When LaIrO₄ in P2₁/c is calculated with DFT-r2SCAN, the net magnetization is 0.00 Bohr magnetons per atom. When 1T-PtS₂ in P3̄m1 is calculated with r2SCANh, the net magnetization is 0.00 Bohr magnetons per atom. We ran DFT-r2SCAN on Co₂Sn₃S₃ in R3̄ and found that its net magnetization is 0.00 Bohr magnetons per atom. We ran DFT-r2SCAN on Ni₅B₂ in C2/c and found that its net magnetization is 0.00 Bohr magnetons per atom. We ran r2SCAN0 on Sr₁₆CrSi₇O₃₂ in P1 (remark: the magnetic order is undecided) and found that its net magnetization is 0.04 Bohr magnetons per atom. We ran DFT-r2SCAN on Mn₃Co₄Ga in Im3̄m and found that its net magnetization is 1.51 Bohr magnetons per atom. When Y16Hf15AsO56 in R-3m is calculated with DFT-r2SCAN (remark: the magnetic order is undecided), the net magnetization is 0.01 Bohr magnetons per atom. When Ti5P3 in Pnma is calculated with DFT-r2SCAN, the net magnetization is 0.00 Bohr magnetons per atom. When KAuCd₂ in Cmcm is calculated with DFT-r2SCAN, the net magnetization is 0.00 Bohr magnetons per atom. We ran r2SCAN+D4 on ZrGe₁₆Si₁₅S₄₈ in P1 and found that its net magnetization is 0.00 Bohr magnetons per atom. When Cu₄Zn₅ in P4/mmm is calculated with r2SCAN+rVV10, the net magnetization is 0.00 Bohr magnetons per atom. When ZrMnSi in Pnma is calculated with DFT-r2SCAN, the net magnetization is 0.00 Bohr magnetons per atom.